First-principles data

Compound & Symmetry & System & Theory & Distance from the Rh atom to its nearest neighbour, Se (charge +1) [Å] & Displacement of the Rh atom from the lattice site (charge +1) [Å] & Distance from the Rh atom to its nearest neighbour, Se (charge 0) [Å] & Displacement of the Rh atom from the lattice site (charge 0) [Å] & Distance from the Rh atom to its nearest neighbour, Se (charge -1) [Å] & Displacement of the Rh atom from the lattice site (charge -1) [Å] \\
\hline
MgZn3Se4 & P-43m & Rh on Zn's site, an ordered alloy & DFT-HSE06 & 2.42 & 0.01 & 2.50 & 0.01 & 2.49 & 0.29 \\